Simulation summary

formula & space group & case & theory & remark & result \\
\hline
aqueous cleavage of the Si-O bond of C8H24O4Si4 (SMILES C[Si]1(C)O[Si](C)(C)O[Si:1](C)(C)[O:2][Si](C)(C)O1, between its mapped atoms) by acid hydrolysis with H3O⁺ & - & explicit solvation by 3 further H2O, 1 mol dm⁻³ etchant, by an associative mechanism & ωB97M-V/SMD//B3LYP-D4 & this method missed its lab check; the change with temperature is unreliable; probably too high, as the hydronium must stay beside the bond & Gibbs energy barrier at 80 °C (largest rise from the reactants or any minimum reached first) 107.4 kJ/mol; log10 of the Eyring rate per bond in s⁻¹ (80 °C, 1 mol/L of etchant) -3.0; Gibbs energy barrier at 160 °C (largest rise from the reactants or any minimum reached first) 124.4 kJ/mol; log10 of the Eyring rate per bond in s⁻¹ (160 °C, 1 mol/L of etchant) -2.1 \\
AlF on Ir(111) & - & periodic surface cell of 1.03 square nanometres & r2SCAN+rVV10//rev-vdW-DF2 & not checked against measurements & mean adsorption energy per adsorbate (negative if bound) (1.0 per nm²) -4.01 eV; mean adsorption energy per adsorbate (negative if bound) (3.9 per nm²) -4.39 eV; mean adsorption energy per adsorbate (negative if bound) (7.8 per nm²) -4.35 eV; mean adsorption energy per adsorbate (negative if bound) (11.6 per nm²) -4.16 eV; mean adsorption energy per adsorbate (negative if bound) (12.6 per nm²) -4.04 eV; mean adsorption energy per adsorbate (negative if bound) (13.6 per nm²) -3.95 eV \\
Mo(C$_{5}$H$_{5}$)(CO)$_{3}$H as a crystalline solid & - & molecular crystal, space group P21/c, Z = 4 in the primitive cell & rev-vdW-DF2 & - & mean Mo-C bond length 2.215 Å; shortest intermolecular O-H contact 2.36 Å; shortest intermolecular C-H contact 2.72 Å; shortest intermolecular O-C contact 3.25 Å; shortest intermolecular Mo-O contact 4.23 Å \\
3C-CSi & F$\bar{4}$3m & fluorine interstitial, defects of charge +1 at 1 × 10²⁰ cm⁻³, no scattering by free electrons or holes & r2SCAN + T-matrix and Boltzmann transport & this method missed its lab check on dopants that give free carriers; the defect's scattering is probably a little low; rough, as an atom is too loosely held to be harmonic & mean phonon-defect scattering rate from the force-constant change alone (2 THz) 0.036 ns⁻¹; mean phonon-defect scattering rate from the force-constant change alone (3 THz) 0.24 ns⁻¹; mean phonon-defect scattering rate from the force-constant change alone (4 THz) 1.3 ns⁻¹; mean phonon-defect scattering rate from the force-constant change alone (6 THz) 85 ns⁻¹; mean phonon-defect scattering rate from the force-constant change alone (8 THz) 90 ns⁻¹; mean phonon-defect scattering rate from the force-constant change alone (12 THz) 55 ns⁻¹ \\
amorphous In-Ga-Zn oxide (In:Ga:Zn = 3:1:2) & - & O atom (neighbours Zn at 1.95 Å (which has 5 O), In at 2.05 Å (5 O), In at 2.05 Å (5 O); 2.61 Å from the defect) at an O vacancy holding one H (charge +1; as H on metal; the missing O was bonded to 3 In; nearest metals In at 2.0 Å, In at 2.3 Å, In at 2.5 Å, Zn at 3.6 Å and In at 3.7 Å) & r²SCAN & such values missed their lab check; a learned potential made the glass & quadrupole coupling C_Q of ¹⁷O 4.24 MHz; field-gradient asymmetry η 0.13 \\
Mo(C$_{2}$H$_{4}$)Cl$_{3}$* → MoCl$_{3}$* + C$_{2}$H$_{4}$* on Mo(110) & - & - & harmonic transition-state theory on RPBE//rev-vdW-DF2 & further bonds break past the saddle & log10 of the forward rate constant in s⁻¹ (200 °C) 7.7; log10 of the forward rate constant in s⁻¹ (300 °C) 8.7; log10 of the forward rate constant in s⁻¹ (400 °C) 9.3; log10 of the backward rate constant in s⁻¹ (300 °C, per site at unit coverages) 10.4 \\
a-InGaZnO$_{4}$ at a low density of 5.53 g/cm³ & - & In atom (bonded to 4 O and 1 H; to 5 O without the defect; 1.92 Å from the defect) at an O vacancy holding one H (charge +1; as H on metal; the missing O was bonded to 2 In and 1 Ga; nearest metals In at 2.0 Å, In at 2.2 Å, Ga at 2.9 Å, Ga at 3.1 Å and Zn at 3.2 Å) & HSE06 on r2SCAN geometries & such values missed their lab check, which had only other elements; a learned potential made the glass & quadrupole coupling C_Q of ¹¹⁵In 249 MHz \\
IrSi & Pnma & O trapped at a vacancy of Ir, O coordination: 2 Si + 1 Ir, incl. E$_{f}$ of the Ir vacancy, μ_O from O$_{2}$(g), μ_Ir from elemental Ir & PBEsol on rescaled r2SCAN geometries & not checked against measurements & solution energy (without zero-point energy) -0.37 eV; solution energy (with zero-point energy from r2SCAN) -0.33 eV \\
WO(CH$_{3}$)F$_{3}$* + H* → WOF$_{3}$* + CH$_{4}$* step on the (110) surface of W & - & - & r2SCAN+rVV10//rev-vdW-DF2 & this method puts whole depositions too far uphill & reaction energy (each species adsorbed separately) 0.05 eV \\
Si & - & zinc on a lattice site, charge -1, spin 1/2, about Cs symmetry, nucleus: Si with 4 Si at 2.36 to 2.37 Å, 3.81 Å from the atom with the most spin, mean of 2 alike & HSE06 & - & net spin on the atom (in its Voronoi cell) 0.033 electrons; net s spin on the atom (in its PAW sphere) 0.002 electrons; net p spin on the atom (in its PAW sphere) 0.014 electrons; net d spin on the atom (in its PAW sphere) 0.001 electrons \\
the Σ7 (111) twist grain boundary in fcc Rh & - & - & PBEsol & the same calculation in r2SCAN missed its lab check & grain boundary energy 0.741 J/m² \\
chlorinated ($\bar{1}$11) facet of m-HfO$_{2}$ carrying 9.2 Cl per square nanometre & - & reaction Hf(OCH3)3* + Cl* + CH3OH(g) → Hf(OCH3)4* + HCl(g) at a top Hf atom (originally bonded to 4 O and 3 Cl), in-plane supercell area: 1.31 nm2 & HSE06-D3(BJ)//r2SCAN+rVV10 & not checked against measurements; a state may be metastable; includes the strain of a crowded layer; may include a rearrangement of the surface & reaction energy of the ligand's uptake 0.10 eV \\
C interstitial solute at the 70° (10 $\bar{6}$ $\bar{4}$ 1)/(8 $\bar{6}$ $\bar{2}$ $\bar{9}$) asymmetric GB in hcp-Ru & - & rank 39 among 94 sites, lowest MLIP energy first, solute density 0.99 nm⁻² & PBEsol & not checked against measurements & segregation energy from its most stable site in bulk Ru (negative if bound) -0.77 eV \\
N substituting for O at the 180° domain wall on (100) in ferroelectric orthorhombic (Pca2_1) Hf$_{0.5}$Zr$_{0.5}$O$_{2}$ & - & no sign change of the tetragonal order parameter at the wall, polar sheets in register, layer-by-layer cation order along c, charge -1 defect at (x, y, z) = (0.25, 0.25, 0.25) of the nonpolar parent cell, 4-fold O site, one every 51 Å² of wall, O remains in its metal tetrahedron during wall migration & r2SCAN on r2SCAN+rVV10 geometries & not checked against measurements; the fixed cell favours places midway through a step; depends on the cell's width; uncorrected for its images' field, which can attract the wall & barrier for the wall to step through the defect (easier direction) 0.328 eV; barrier for the wall to step through the defect (harder direction) 0.337 eV; highest overall climb for the wall to pass the defect (easier direction) 0.411 eV; highest overall climb for the wall to pass the defect (harder direction) 0.425 eV \\
aqueous equilibrium [Sn(H2O)6]⁴⁺ + F⁻ ⇌ [SnF(H2O)5]³⁺ + H2O & - & - & r2SCAN-D4/SMD//B3LYP-D4 with no outer waters & the same calculation in ωB97M-V/SMD missed its lab check; the method's mean absolute error on like measurements is 8.8 log units & log10 of the binding constant at 25 °C 33.9 \\
Al(NMe2)3 adsorbed on bare CoSi2(111), ending in a Si-Co-Si trilayer & - & molecular adsorption, coverage 0.91 nm⁻² & r2SCAN+rVV10 & - & deformation energy of the surface 0.17 eV; deformation energy of the adsorbate 2.90 eV; interaction energy of the deformed adsorbate and surface -6.53 eV; nonlocal dispersion term of the adsorption energy -0.86 eV \\
B$_{2}$CoW$_{2}$ & Immm & crystal structure from r²SCAN, cell edges a, b, c in order of increasing length & HSE06 & - & ballistic conductance per area (across the (111) plane) 0.731 ×10¹⁵ S/m² \\
a free-standing (10-10) film of 6 cation layers cut from wurtzite (P63mc) ZnO & - & 2×1 cell, bare & LDA on r2SCAN+rVV10 geometries & not checked against measurements & surface energy (mean of both faces) 1.13 J/m²; energy relative to the bulk wurtzite (P63mc) phase 198.1 meV per cation; magnitude of the difference between its faces' vacuum levels 0.01 eV \\
amorphous Si3N4 with 4.3 NH2 and 4.3 NH per nm² & - & bis(cyclopentadienyl)dihydridomolybdenum adsorbed on a full inhibitor layer of acetylacetone (enol) (bound by Hacac + NH2* → C5H7O2* + NH3; 3.4 per nm²), less one molecule per cell,, 1.16 nm² cell & r2SCAN+rVV10 & not checked against measurements; one patch of a glass that a learned potential made; the slab has a lower form & molecular adsorption energy (negative if bound) -0.75 eV \\
beta-ZrF$_{4}$ (100) & - & reaction ZrCl2* + F* + HCl(g) → ZrCl3* + HF(g) at a top Zr atom (originally bonded to 6 F), in-plane supercell area: 1.54 nm2 & ωB97M-V//r2SCAN+rVV10 & not checked against measurements; a state may be metastable & reaction energy of the ligand's uptake 0.59 eV \\
isolated system of one neutral fluorine atom and one neutral cadmium atom & - & b = 0 trajectory on the lowest electronic state found, as a function of relative translational energy & scalar-relativistic MP2 & not checked against measurements & distance of closest approach (at 1 eV) 1.549 Å; distance of closest approach (at 3 eV) 1.482 Å; distance of closest approach (at 10 eV) 1.343 Å; distance of closest approach (at 30 eV) 1.160 Å; distance of closest approach (at 100 eV) 0.913 Å; distance of closest approach (at 300 eV) 0.687 Å \\
amorphous MoO$_{3}$ with 4.1 OH/nm² (model of the native oxide on Mo) & - & reaction C3H9OSi* + H* → C3H10OSi at a full inhibitor layer of (dimethylamino)trimethylsilane (bound by SiMe3(NMe2) + H* → SiC3H9* + C2H7N; 2.7 per nm²), 1.46 nm² periodic slab model & HSE06-D3(BJ)//r2SCAN+rVV10 & r2SCAN+rVV10 missed its lab check on layers' densities and losses; an approximate top, which may be no true saddle; one patch of a glass that a learned potential made & activation barrier 0.76 eV \\
gas-phase DEA reaction CF$_{2}$ClBr + e⁻ → CF$_{2}$Cl + Br⁻ & - & - & CCSD(T)//ωB97X-D3(BJ) & not checked against measurements & thermochemical threshold energy at 0 K -0.52 eV \\
bare TiN(100) & - & reaction MoCl5 → MoCl4* + Cl* at a full inhibitor layer of ethanol (bound by EtOH → C2H5O* + ½ H2; 6.7 per nm²), 1.78 nm² cell & r2SCAN+rVV10 & not checked against measurements; a product has no bond to the surface, and might desorb & reaction energy (from the separated reactants to the adsorbed products) -1.72 eV \\
gas-phase reaction W(O)Et4 → W(O)HEt3 + C2H4 & - & - & CCSD(T)//PBE0-D3(BJ) & not checked against measurements & reaction enthalpy at 298 K 80.2 kJ/mol \\
zinc-blende InAs & F-43m & Ti on In's site, charge +1, no free-carrier scattering, 1e20 defects/cm³ & HSE06 (partly with r2SCAN force constants) + T-matrix and Boltzmann transport & the same calculation in r2SCAN missed its lab check on dopants that give free carriers; the defect's scattering is probably a little low & lattice thermal conductivity at 200 K 24.3 W/(m K); lattice thermal conductivity at 400 K 13.5 W/(m K); lattice thermal conductivity at 600 K 9.08 W/(m K) \\
a-SiO$_{2}$ with a surface OH coverage of 4.1 per nm² & - & reaction [CH3O3S]* + HfCp(NMe2)3 → NMe2* + [CH3O3S]Hf(C5H5)(NMe2)2 (HfCp(NMe2)3 = (cyclopentadienyl)tris(dimethylamido)hafnium) at a full inhibitor layer of methanesulfonic acid (bound by MeSO3H + OH* → CH3SO3* + H2O; 3.4 per nm²), less one molecule per cell,, at a gas pressure of 10 Pa, in a 1.45 nm² simulation cell & transition-state theory on r2SCAN+rVV10 & not checked against measurements; one patch of a glass that a learned potential made; the slab has a lower form; with estimated vibrations & log10 of the net rate per site in s⁻¹, ignoring competing reactions (150 °C) -7.5; log10 of the net rate per site in s⁻¹, ignoring competing reactions (250 °C) -7.3; log10 of the net rate per site in s⁻¹, ignoring competing reactions (350 °C) -7.2 \\
isolated system of one neutral silver atom and one neutral thallium atom & - & lowest potential curve found, separated-atom asymptote set to zero & scalar-relativistic PBE0 & not checked against measurements; lacks spin-orbit coupling, which matters here & interaction energy (2 Å apart) 2.736 eV; interaction energy (2.2 Å apart) -0.080 eV; interaction energy (2.4 Å apart) -1.237 eV \\
Cu in place of one Si atom in the top plane of the Si-terminated hexagonal MoSi2(10-11) surface & - & - & RPBE on rescaled rev-vdW-DF2 geometries & the same calculation in rev-vdW-DF2 missed its lab check on pure metals & substitution energy (Cu taken from solid Cu, Si returned to solid Si) 1.03 eV; segregation energy (from the like site 4.5 Å deep, negative if this site is favored) -0.10 eV \\
electron-impact ion-pair formation from gas-phase ScCl$_{3}$(OH$_{2}$) producing ScCl$_{3}$⁻ and H$_{2}$O⁺ & - & - & ωB97M-V//ωB97X-D3(BJ) & not checked against measurements & thermochemical threshold energy at 0 K 11.79 eV \\
HN(CH$_{3}$)$_{2}$ on the γ-TiAl(110) surface terminated by Al & - & - & detailed balance with unit sticking on RPBE//rev-vdW-DF2 & the same calculation in rev-vdW-DF2 missed its lab check on binding energies & log10 of the desorption rate constant in s⁻¹ (200 °C) 11.9; log10 of the desorption rate constant in s⁻¹ (300 °C) 12.7; log10 of the desorption rate constant in s⁻¹ (400 °C) 13.3 \\
reaction Ir(CO)$_{2}$(g) + e⁻ → Ir(CO)(g) + CO⁺(g) + 2e⁻ & - & - & CCSD(T)//ωB97X-D3(BJ) & not checked against measurements & thermochemical threshold energy at 0 K 15.92 eV \\